Simulation summary

Calculations on IrSeBr in Pmmn with rVV10 yield an atomic volume of 24 Å³/atom.